Computed values

SbInPAs in R3m, at 1 GPa / LDA / calculated energy gap: 0.0 eV
ZnAuSb in P63mc / HSE06 / calculated energy gap: 0.0 eV
Cd6 S2 Se1 Te3 in P3m1, +2% uniaxial strain along [0001] / LDA / calculated energy gap: 0.0 eV
C8H6Br4 in P-1, at 2 GPa / DD-RSH-CAM+SOC / calculated energy gap: 5.2 eV
RbKNaAuF6 in F-43m / LAK / calculated energy gap: 0.0 eV
Cl3 F1 Mg1 Tl2 in Immm / GW (G0W0 from r2SCAN) / calculated energy gap: 4.3 eV
C14H4S12 in P-1, -3% biaxial strain in the (001) plane / HSE06+D3(BJ) / calculated energy gap: 1.9 eV
Mg3BN3 in P4/mmm, -2% biaxial strain in the (001) plane / r2SCAN / calculated energy gap: 0.8 eV
Bi5 In1 Sr2 in I4/mmm, started as Fmmm / r2SCAN+SOC / calculated energy gap: 0.0 eV
Fe6 Ge4 Si2 Ti1 in P6/mmm / HSE12s / calculated energy gap: 0.0 eV
Nb2 Pd1 Se6 in C2/m / r2SCAN / calculated energy gap: 0.0 eV
Ge1 Sb2 Se4 in I-4m2 / optB88-vdW / calculated energy gap: 0.0 eV